When the Mg–Te pair (neutral atoms, isolated) (lowest state found, referenced to the free atoms) is calculated with scalar-relativistic CCSD(T) (remark: not checked against measurements), the pair potential V(r) at r = 0.2 Å is 11012.3 eV, the pair potential V(r) at r = 0.25 Å is 6792.6 eV, the pair potential V(r) at r = 0.3 Å is 4519.9 eV, the pair potential V(r) at r = 0.35 Å is 3154.2 eV, the pair potential V(r) at r = 0.45 Å is 1614.4 eV and the pair potential V(r) at r = 0.5 Å is 1194.2 eV.
When the Na–Cd pair (neutral atoms, isolated) (lowest state found, referenced to the free atoms) is calculated with scalar-relativistic Hartree-Fock (remark: not checked against measurements), the pair potential V(r) at r = 1.8 Å is 5.228 eV, the pair potential V(r) at r = 2 Å is 3.031 eV, the pair potential V(r) at r = 2.2 Å is 1.788 eV, the pair potential V(r) at r = 2.4 Å is 1.053 eV, the pair potential V(r) at r = 2.6 Å is 0.614 eV and the pair potential V(r) at r = 2.8 Å is 0.356 eV.
We ran scalar-relativistic PBE0 on the Mg–Ge pair (neutral atoms, isolated) (lowest state found, referenced to the free atoms) (remark: not checked against measurements) and found that its pair potential V(r) at r = 1.1 Å is 42.13 eV, its pair potential V(r) at r = 1.2 Å is 29.11 eV, its pair potential V(r) at r = 1.3 Å is 20.58 eV, its pair potential V(r) at r = 1.4 Å is 14.72 eV, its pair potential V(r) at r = 1.5 Å is 10.34 eV and its pair potential V(r) at r = 1.6 Å is 7.036 eV.
We ran scalar-relativistic Hartree-Fock on an isolated pair of neutral He and Mn atoms (lowest electronic state found, relative to the separate atoms) (remark: not checked against measurements) and found that its pair potential V(r) at r = 0.25 Å is 754.3 eV, its pair potential V(r) at r = 0.3 Å is 497.7 eV, its pair potential V(r) at r = 0.35 Å is 339.7 eV, its pair potential V(r) at r = 0.4 Å is 238.1 eV, its pair potential V(r) at r = 0.45 Å is 172.4 eV and its pair potential V(r) at r = 0.5 Å is 128.6 eV.
We ran scalar-relativistic r2SCAN on the N–Cr pair (neutral atoms, isolated) (lowest state found, referenced to the free atoms) (remark: not checked against measurements) and found that its pair potential V(r) at r = 0.8 Å is 57.64 eV, its pair potential V(r) at r = 0.9 Å is 30.45 eV, its pair potential V(r) at r = 1 Å is 15.35 eV, its pair potential V(r) at r = 1.1 Å is 6.545 eV, its pair potential V(r) at r = 1.2 Å is 1.341 eV and its pair potential V(r) at r = 1.3 Å is -1.594 eV.
When the I–Ta pair (neutral atoms, isolated) (lowest state found, referenced to the free atoms) is calculated with scalar-relativistic CCSD(T) (remark: not checked against measurements; lacks spin-orbit coupling, which matters here), the pair potential V(r) at r = 1.1 Å is 199.1 eV, the pair potential V(r) at r = 1.2 Å is 132.3 eV, the pair potential V(r) at r = 1.3 Å is 89.34 eV, the pair potential V(r) at r = 1.4 Å is 60.66 eV, the pair potential V(r) at r = 1.5 Å is 40.19 eV and the pair potential V(r) at r = 1.6 Å is 26.01 eV.
We ran scalar-relativistic MP2 on an isolated pair of neutral Ca and Ni atoms (lowest electronic state found, relative to the separate atoms) (remark: not checked against measurements) and found that its pair potential V(r) at r = 0.2 Å is 10464.4 eV, its pair potential V(r) at r = 0.25 Å is 6436.7 eV, its pair potential V(r) at r = 0.3 Å is 4126.9 eV, its pair potential V(r) at r = 0.35 Å is 2773.4 eV, its pair potential V(r) at r = 0.4 Å is 1952.6 eV and its pair potential V(r) at r = 0.45 Å is 1426.4 eV.
When an isolated pair of neutral Li and W atoms (lowest electronic state found, relative to the separate atoms) is calculated with scalar-relativistic r2SCAN (remark: not checked against measurements; lacks spin-orbit coupling, which matters here), the pair potential V(r) at r = 1.3 Å is 8.788 eV, the pair potential V(r) at r = 1.4 Å is 6.360 eV, the pair potential V(r) at r = 1.5 Å is 4.819 eV, the pair potential V(r) at r = 1.6 Å is 3.218 eV, the pair potential V(r) at r = 1.8 Å is 1.114 eV and the pair potential V(r) at r = 2 Å is -0.086 eV.
We ran scalar-relativistic MP2 on the Al–S pair (neutral atoms, isolated) (lowest state found, referenced to the free atoms) (remark: not checked against measurements) and found that its pair potential V(r) at r = 0.9 Å is 81.74 eV, its pair potential V(r) at r = 1 Å is 55.64 eV, its pair potential V(r) at r = 1.1 Å is 37.63 eV, its pair potential V(r) at r = 1.2 Å is 24.36 eV, its pair potential V(r) at r = 1.3 Å is 14.54 eV and its pair potential V(r) at r = 1.4 Å is 7.516 eV.
When an isolated pair of neutral Na and Cl atoms (lowest electronic state found, relative to the separate atoms) is calculated with scalar-relativistic LDA (remark: not checked against measurements), the pair potential V(r) at r = 0.4 Å is 899.8 eV, the pair potential V(r) at r = 0.45 Å is 688.3 eV, the pair potential V(r) at r = 0.5 Å is 517.7 eV, the pair potential V(r) at r = 0.6 Å is 288.6 eV, the pair potential V(r) at r = 0.7 Å is 167.9 eV and the pair potential V(r) at r = 0.8 Å is 102.8 eV.
When an isolated pair of neutral C and Zn atoms (lowest electronic state found, relative to the separate atoms) is calculated with scalar-relativistic CCSD(T) (remark: not checked against measurements), the pair potential V(r) at r = 0.9 Å is 43.62 eV, the pair potential V(r) at r = 1 Å is 27.87 eV, the pair potential V(r) at r = 1.1 Å is 17.51 eV, the pair potential V(r) at r = 1.2 Å is 10.64 eV, the pair potential V(r) at r = 1.3 Å is 6.099 eV and the pair potential V(r) at r = 1.4 Å is 3.298 eV.
When the Ne–Mg pair (neutral atoms, isolated) (lowest state found, referenced to the free atoms) is calculated with scalar-relativistic LDA (remark: not checked against measurements), the pair potential V(r) at r = 0.1 Å is 9072.2 eV, the pair potential V(r) at r = 0.125 Å is 6369.2 eV, the pair potential V(r) at r = 0.15 Å is 4709.7 eV, the pair potential V(r) at r = 0.2 Å is 2842.9 eV, the pair potential V(r) at r = 0.25 Å is 1833.3 eV and the pair potential V(r) at r = 0.3 Å is 1220.2 eV.
When the Hf–Ta pair (neutral atoms, isolated) (lowest state found, referenced to the free atoms) is calculated with scalar-relativistic LDA (remark: not checked against measurements), the pair potential V(r) at r = 0.4 Å is 9967.7 eV, the pair potential V(r) at r = 0.45 Å is 6935.3 eV, the pair potential V(r) at r = 0.5 Å is 4885.2 eV, the pair potential V(r) at r = 0.6 Å is 2488.3 eV, the pair potential V(r) at r = 0.7 Å is 1325.0 eV and the pair potential V(r) at r = 0.8 Å is 743.2 eV.
We ran scalar-relativistic ωB97M-V on the Cl–Ar pair (neutral atoms, isolated) (lowest state found, referenced to the free atoms) (remark: not checked against measurements) and found that its pair potential V(r) at r = 0.45 Å is 985.0 eV, its pair potential V(r) at r = 0.5 Å is 742.9 eV, its pair potential V(r) at r = 0.6 Å is 455.9 eV, its pair potential V(r) at r = 0.7 Å is 301.6 eV, its pair potential V(r) at r = 0.8 Å is 204.3 eV and its pair potential V(r) at r = 0.9 Å is 134.1 eV.
When the Ge–Sr pair (neutral atoms, isolated) (lowest state found, referenced to the free atoms) is calculated with scalar-relativistic CCSD(T) (remark: not checked against measurements), the pair potential V(r) at r = 2.6 Å is -0.803 eV.
We ran scalar-relativistic CCSD(T) on the Ti–Os pair (neutral atoms, isolated) (lowest state found, referenced to the free atoms) (remark: not checked against measurements) and found that its pair potential V(r) at r = 0.4 Å is 4279.7 eV, its pair potential V(r) at r = 0.45 Å is 2993.3 eV, its pair potential V(r) at r = 0.5 Å is 2149.4 eV, its pair potential V(r) at r = 0.6 Å is 1177.8 eV, its pair potential V(r) at r = 0.7 Å is 664.0 eV and its pair potential V(r) at r = 0.8 Å is 376.0 eV.